First-principles data

Crystal & Space group & System & measured & Functional & Remark & Result \\
\hline
ordered Ga0.5Al0.5P & P-4m2 & - & - & GGA-PBEsol & without LO-TO splitting & highest zone-center phonon frequency 434 cm-1 \\
InAsS & P21/m & +1.6% uniaxial strain along [100] & - & DFT-LDA & - & computed band gap 0.00 eV \\
ScGd3O & Pm-3m & P = 4.5 GPa & - & HSE & not the ground state & net magnetic moment 4.90 μB/atom \\
Fe2MnCo5Al4 & I4/mmm & - & - & MACE-MPA-0 (machine-learned potential) & - & transverse speed of sound in a polycrystal 3.882 km/s; elastic Debye temperature 561.7 K \\
CoIrRuNb & Pmmm & - & - & DFT-LDA & - & volume 13.3 Å³/atom \\
AuAgS2 & C2/m & uniaxial strain ∥ [100]: +2%, transverse dimensions constant & - & r2SCAN+D3(BJ) & - & lowest optical phonon at the zone centre (negative if imaginary) 40.01 cm⁻¹ \\
potassium peroxydicarbonate & R-3c & - & KCO3 (P21/c): refractive index = 1.436 (single crystal, middle principal value, immersion) & mTASK & - & reflectance at 589 nm 68.91 %; refractive index at 589 nm 0.202; extinction coefficient at 589 nm 1.072; refractive index at 193 nm 0.609; extinction coefficient at 193 nm 0.207 \\
GaCdBaGe2 & I-4m2 & - & - & HSEsol & - & density of states within about 0.2 eV of the Fermi level 0.248 states/eV per atom \\
NiCuGe3O8 & Cm & under biaxial strain of -1.5% in the (100) plane & - & BEEF-vdW & - & largest spin moment on one atom 1.601 μB; energy relative to the unstrained cell 5.634 meV/atom; mean in-plane stress, positive in tension -5.508 GPa \\
VCa3O4 & P2/c & - & - & WC & - & net magnetic moment 0.00 μB/atom \\
PbGe9 & R3m & - & - & r²SCAN & without LO-TO splitting & highest zone-center phonon frequency 283 cm-1 \\
Al2BP3 & P3m1 & -1% biaxial strain in the (0001) plane & - & PBEsol on HSE06 bands + spin-orbit coupling & - & electron mobility at 300 K (mean over directions) 474.6 cm²/(V s); electron mobility at 300 K (in the strained plane, on average) 401.4 cm²/(V s); electron mobility at 300 K (normal to the strained plane) 620.9 cm²/(V s); hole mobility at 300 K (mean over directions) 192.8 cm²/(V s); hole mobility at 300 K (in the strained plane, on average) 259.5 cm²/(V s); hole mobility at 300 K (normal to the strained plane) 59.26 cm²/(V s) \\
NaRbTeCl6 & P312 & uniaxial strain ε = -2.4% along [1-100] & - & GGA-PBEsol & - & computed smallest direct gap 3.185 eV \\
SnGeSi2O8 & Cmmm & - & - & GGA-PBEsol & - & long-wavelength refractive index (mean over directions) 1.996 \\
AgLu2P2O & C2/m & - & - & MACE-MPA-0 (machine-learned potential) & - & formation energy -1.70 eV/atom \\
InLiNa2Br2Cl4 & P1 & uniaxial strain ε = -1.6% along [100] & - & r²SCAN & - & volume 26.4 Å³/atom \\
ZnLiBO3 & P-1 & - & - & GGA-PBEsol & - & bulk modulus 61 GPa \\
NaNCO & R3m & P = 2.5 GPa & - & GGA-PBEsol & - & lowest optical phonon at the zone centre (negative if imaginary) 140.0 cm⁻¹ \\
Al2Zn2Sr & I4/mmm & - & - & SevenNet-0 (machine-learned potential) & - & bulk modulus 56 GPa \\
MnIr2Al & Fm-3m & on the lattice of MnCo2Al & - & HSE & - & computed band gap 0.00 eV \\
HfTeHBr & R3m & - & - & rVV10 & - & lowest optical phonon at the zone centre (negative if imaginary) 100.8 cm⁻¹ \\
SnPb6S3Te4 & Cm & - & - & DFT-LDA & - & volume 29.2 Å³/atom \\
Sn6SeTe5 & C2/m & - & - & r²SCAN & without LO-TO splitting & highest zone-center phonon frequency 125 cm-1 \\
HgMgGe2As3P & P1 & - & - & PET-OMAD-S+D3(BJ) (machine-learned potential) & - & shear modulus (Hill average) 24.80 GPa; Young's modulus (Hill average) 65.85 GPa; Poisson's ratio (Hill average) 0.328; longitudinal speed of sound in a polycrystal 4.163 km/s; transverse speed of sound in a polycrystal 2.107 km/s; elastic Debye temperature 246.4 K \\
gamma-indium monoselenide & R3m & - & smallest direct gap = 1.35 eV (rhombohedral) & GW (G0W0 from r2SCAN) & - & computed smallest direct gap 1.436 eV \\
FeMn2Ge & F-43m & - & - & DFT-LDA & doubtful & computed band gap 0.00 eV \\
MgZn5Se6 & Pmm2 & - & - & GGA-PBEsol & - & hole mass (harmonic mean over directions) 0.258 m_e; shear modulus (Hill average) 25.43 GPa; Young's modulus (Hill average) 67.07 GPa; Poisson's ratio (Hill average) 0.319; longitudinal speed of sound in a polycrystal 4.382 km/s \\
ZnCu2I4 & I-42m & uniaxial strain ε = -1% along [100] & - & r²SCAN & without LO-TO splitting & highest zone-center phonon frequency 171 cm-1 \\
GaNi2Pd & P4/mmm & - & - & PET-OMat-S (machine-learned potential) & - & formation energy -0.31 eV/atom \\
VW3Se4Te4 & Pmm2 & - & - & r2SCAN+rVV10 & without LO-TO splitting & highest zone-center phonon frequency 316 cm-1 \\
ZnVO3 & Cmcm & - & - & r²SCAN & - & formation energy -2.23 eV/atom \\
BiMgCa2As & Cmc2_1 & - & - & GGA-PBEsol & - & volume 27.0 Å³/atom \\